transition-state theory on rev-vdW-DF2//r2SCAN+rVV10 predicts that the reaction GaMe3 → C3H8Ga* + H* (by C-H scission, on the surface's metal atoms; GaMe3 = trimethylgallium) on bare TiN(100) (1.16 nm² cell, gas at 10 Pa) (remark: this method missed its lab check on sticking probabilities) has an Arrhenius Ea of the reaction from the adsorbed state at 250 °C of 1.69 eV, a log10 of the rate constant from the adsorbed state in s⁻¹ at 250 °C of -3.5, a lg(k_rev/s⁻¹), T = 250 °C of 6.6 and a log10 of the reaction probability at 250 °C of -11.7.

scalar-relativistic r2SCAN gives an isolated neutral Ne–Pd atom pair (lowest electronic state found, spin-unrestricted) a ⟨S^2⟩ at 0.2 Å separation of 0.00, a ⟨S^2⟩ at 0.25 Å separation of 0.00, a ⟨S^2⟩ at 0.3 Å separation of 0.00, a ⟨S^2⟩ at 0.35 Å separation of 0.00, a ⟨S^2⟩ at 0.4 Å separation of 0.00 and a ⟨S^2⟩ at 0.45 Å separation of 0.00.

ωB97M-V//ωB97X-D3(BJ) predicts that the gas-phase dissociative electron attachment e⁻ + MnCp(OH) → MnCp + OH⁻ (remark: not checked against measurements) has a 0 K thermochemical limit for the reaction of 2.55 eV.

hybrid DFT (HSE06) gives a W substitutional on Hf in baddeleyite-type HfO2 (charge -2, spin 1, about C1 symmetry, nucleus: O with 2 Hf at 2.01 to 2.04 Å and 1 W at 2.05 Å, 2.05 Å from the atom with the most spin) (remark: this charge is never the stable one) an a_iso(¹⁷O) of -3.06 MHz, an axial component of the ¹⁷O hyperfine tensor, (A∥ − A_iso)/2 of 3.78 MHz, a ¹⁷O quadrupolar coupling constant CQ of 1.91 MHz, an electric field gradient asymmetry parameter of 0.87, a Voronoi spin population of the atom of 0.094 electrons and an integrated s spin density inside the atomic PAW sphere of 0.001 electrons.

scalar-relativistic r2SCAN gives an isolated neutral Be–Al atom pair (lowest electronic state found, head-on collision, by centre-of-mass energy) (remark: not checked against measurements) an apsis of the collision at 1000 eV of 0.2298 Å and an apsis of the collision at 3000 eV of 0.1223 Å.

CCSD(T)//ωB97X-D3(BJ) gives SiH2Cl2 + HCl → SiHCl3 + H2 (gas-phase protonolysis) a heat of reaction ΔH at 298 K of -79.8 kJ mol⁻¹.

PBEsol on HSE06 geometries predicts that a Ti substitutional on Sn in cassiterite (SnO2) (charge +1, spin 1/2, about C2v symmetry) has a sum of O atomic spin populations of 1.05 electrons, a sum of Sn atomic spin populations of -0.03 electrons and a sum of Ti atomic spin populations of -0.02 electrons.

rev-vdW-DF2 predicts that the reaction Al(CH3CH(CH2)CH3)2(acac)* → Al(CH3CH(CH2)CH3)2* + acac* on Al/Co-terminated CoAl(110) (acac: acetylacetonate) (remark: this method puts whole depositions too far uphill) has a ΔE_rxn (species adsorbed separately) of 0.15 eV.

rev-vdW-DF2 gives SiClF* on TiSi2(131) (C54 phase, Si/Ti termination, cell with a < b < c) (remark: this method missed its lab check; some starts fell apart, so it may be short-lived) a formation energy relative to HF(g), SiH4(g), HCl(g) and H2(g) of -3.56 eV.

DFT (PBEsol) predicts that ZrNiSi (Pnma) (r2SCAN structure, axes b < a < c) has a ballistic conductance per unit area across the (001) plane of 0.0960 ×10¹⁵ S/m², a ballistic conductance per unit area across the (100) plane of 0.0763 ×10¹⁵ S/m², a ballistic conductance per unit area across the (010) plane of 0.102 ×10¹⁵ S/m², a ballistic conductance per unit area across the (110) plane of 0.0979 ×10¹⁵ S/m², a ballistic conductance per unit area across the (101) plane of 0.0915 ×10¹⁵ S/m² and a ballistic conductance per unit area across the (011) plane of 0.101 ×10¹⁵ S/m².

DFT (r2SCAN) predicts that interstitial H at the metastable form of the coincidence interface of Al-terminated θ-CuAl2(001) with N-terminated WC-type TaN(0001) (one solute atom per 1.08 nm², matched at 3:15 surface cells, rotated by 15°, TaN strained by 0.1% and -3.7%) (remark: not checked against measurements; an idealized interface, with no sites tried inside the TaN; the clean interface may be only metastable; a lower structure may exist; the fracture surfaces are metastable; the conductor would break within itself first) has a ΔEFS of an interstitial solute, bulk CuAl2 site to CuAl2 fracture surface (negative if bound) of -0.58 eV.

HSE06-D3(BJ)//r2SCAN+rVV10 predicts that the reaction I* + H* → HI(g) (recombinative desorption) at two top atoms that surface each other across a trough (Si-I and Ge-H) on otherwise hydrogen-covered silicon (110) surface (1.25 nm² cell) (remark: r2SCAN+rVV10 missed its lab check on barriers; no saddle was found) has an energy barrier of 3.06 eV.

r2SCAN+rVV10//rev-vdW-DF2 gives the conversion of adsorbed CH3N(CH2)CH2CH(CH3)O and adsorbed oxygen into adsorbed CH3N(CH)CH2CH(CH3)O and adsorbed OH on Ni(111) (remark: the same calculation in rev-vdW-DF2 missed its lab check) a barrier height from the separately adsorbed reactants of 1.07 eV.

LAK + Landauer transport predicts that the Σ75 (7-51)[11-2] symmetric tilt grain boundary in fcc Cu (remark: the same calculation in r2SCAN missed its lab check) has a Sharvin-corrected specific resistance of 0.0923 fΩ m², a mean electron reflectivity of 9.68 % and a Landauer–Büttiker conductance per unit area of 1.049 ×10¹⁵ S/m².

DFT (r2SCAN) gives a Ga atom (bonded to 4 O; 3.04 Å from the defect) at an O vacancy (charge +2; the missing O was bonded to 1 In, 1 Ga and 1 Zn; nearest metals Zn at 2.2 Å, Ga at 3.0 Å, Zn at 3.4 Å, In at 3.4 Å and Zn at 3.4 Å) in low-density a-InGaZnO4 model with ρ = 5.24 g·cm⁻³ (remark: such values missed their lab check; a learned potential made the glass; the structure isn't a minimum in HSE06; includes a lasting rearrangement of the glass) a ⁷¹Ga quadrupole coupling C_Q (eQV_zz/h) of 23.7 MHz and a quadrupolar asymmetry parameter ηQ of 0.64.

HSE06 on r2SCAN geometries gives an O atom (bonded to 3 In and 1 Ga at 1.87 to 2.34 Å) in amorphous In-Ga-Zn oxide (In:Ga:Zn = 2:1:1) (defect-free, quenched sample 6) (remark: such values missed their lab check; a learned potential made the glass) a ¹⁷O quadrupolar coupling constant C_Q of -3.68 MHz.

DD-r2SCAN predicts that a Fe substitutional in diamond-cubic Ge (net spin 2 μB at charge 0 and 3 μB at charge -1, in a metastable form at charge -1) (remark: the spin is unsure; may be a broken-symmetry spin state; depends on the cell's size) has an acceptor level (0/−) above Ev of 0.18 eV and an acceptor level (0/−) below Ec of 0.52 eV. Experimentally, Ge (Fd-3m) has a defect level above the valence band of 0.34 eV (for Fe, 300 K, acceptor) and a defect level below the conduction band of 0.27 eV (for Fe, acceptor).

DFT (r2SCAN) gives the N_O defect in a-In-Ga-Zn-O with a cation ratio of In:Ga:Zn = 5:1:3 (at an O site originally bonded to Zn at 1.90 Å, Zn at 2.10 Å, In at 2.11 Å, In at 2.15 Å) (remark: a learned potential made the glass; not checked against measurements, and a related check on crystals missed; one site in one model) a ΔE for filling V_O with ½N2 (q = 0 → -1, EF = E_CBM, negative if favorable) of 0.92 eV and a ΔE for filling V_O with ½N2 (q = +2 → -1, EF = E_CBM, negative if favorable) of 1.14 eV.

DFT (PBEsol) gives Y3Rh2Si3 (Cmcm) (r2SCAN structure, axes a < b < c) a ballistic conductance per unit area across the (001) plane of 0.222 ×10¹⁵ S/m², a ballistic conductance per unit area across the (100) plane of 0.327 ×10¹⁵ S/m², a ballistic conductance per unit area across the (010) plane of 0.255 ×10¹⁵ S/m², a ballistic conductance per unit area across the (110) plane of 0.321 ×10¹⁵ S/m², a ballistic conductance per unit area across the (101) plane of 0.328 ×10¹⁵ S/m² and a ballistic conductance per unit area across the (011) plane of 0.256 ×10¹⁵ S/m².

RPBE//rev-vdW-DF2 gives Al(N(CH3)2)_ads + H_ads → Al_ads + HN(CH3)2_ads on a RhAl(110) slab with a mixed Al/Rh top layer (remark: this method puts whole depositions too far uphill) a ΔE_rxn (species adsorbed separately) of 1.07 eV.

r2SCAN-D4/SMD//B3LYP-D4 with no outer waters gives the complexation equilibrium [Cu(H2O)4]⁺ + C3H3N2⁻ ⇄ [Cu(C3H4N2)(OH)] + 3 H2O in water (ligand, in any protonation state: imidazole) (remark: the same calculation in ωB97M-V/SMD missed its lab check; the method's mean absolute error on like measurements is 8.8 log units) a log10 of the complex formation constant at 25 °C of 21.6.

HISS gives interstitial Ti in β-Si3N4 (P63/m) (net spin 2 μB at charge +2 and 3 μB at charge +1) (remark: such values missed their lab check) an E_rel (q = +2, from the q = +1 geometry) of 0.55 eV, a Huang–Rhys factor on the q = +2 potential energy surface, starting from the q = +1 structure of 5.7, a ħω_eff, charge state q = +2, along the +2/+1 configuration coordinate of 84 meV, an E_rel (q = +1, from the q = +2 geometry) of 0.54 eV, a Huang–Rhys factor on the q = +1 potential energy surface, starting from the q = +2 structure of 5.6 and a ħω_eff, charge state q = +1, along the +2/+1 configuration coordinate of 82 meV.

RPBE//r2SCAN+rVV10 gives the reaction GeH4(g) + H* → GeH3* + H2(g) (exchange with a surface group; the molecule's Ge atom gives one of its own H atoms to the leaving group, and takes the surface's) at a surface Si atom on H-covered Si(001)-2×1 (2.36 nm² cell) (remark: not checked against measurements) an E_ads before reaction (negative = bound) of 0.18 eV, an energy of reaction between isolated reactants and isolated products of -0.09 eV, an energy of the adsorbed products relative to the separated reactants, before desorption of -0.09 eV and a desorption energy of the gaseous product of 0.00 eV.

B2GP-PLYP-D3(BJ)//ωB97X-D3(BJ) gives the gas-phase dissociative electron attachment e⁻ + InH(OMe) → In(OMe) + H⁻ (remark: not checked against measurements) a 0 K thermochemical limit for the reaction of 0.21 eV.